Computed values

crystal & system & method & remark & (+3/+2) CTL referenced to the VBM of β-Ga$_{2}$O$_{3}$ [eV] \\
\hline
an O vacancy with added H near the interface of amorphous SiO2 on β-Ga2O3(-201) & 1.0 Å into the β-Ga2O3 from interface 1 & DFT (r2SCAN) & one site in one model; a metastable level in HSE06; the passivant doesn't stay bonded at the defect; the defect moves or rebonds away from this site; a nearby site is lower; a lower state of another sort isn't counted; includes a wider rearrangement of the stack; its depth differs with its charge; the same calculation in HSE06 missed its lab check & 1.77 \\